First-principles data

MoW2SiC4 (P3m1), (11-20) surface, 6.2 Å slab by r2SCAN+SOC (remark: doubtful: the cells may differ in a second way, such as a distortion that only some of them made, so their differences needn't come from the stated change) -> density of electronic states g(E) within roughly 0.2 eV on either side of the Fermi level 0.317 states/eV per atom
AlWO4 (C2/m), vanadium on the W site, 1 in every 6 substituted by DFT (r2SCAN) -> net spin magnetisation per cell 1 Bohr magnetons, largest atomic spin magnetic moment 0.811 Bohr magnetons
Ni3Mn (P6_3/mmc), (0001) surface, 6.1 Å slab by DFT (PBEsol) (remark: doubtful) -> density of electronic states g(E) within roughly 0.2 eV on either side of the Fermi level 1.458 states/eV per atom, spin polarization near the Fermi level -30.81 %
ordered Hf0.8Zr0.2Co (P4/mmm), (110) surface, 8.8 Å slab by HISS (remark: doubtful: it includes the strain energy of another functional's geometry) -> E_surf 2.41 J/m^2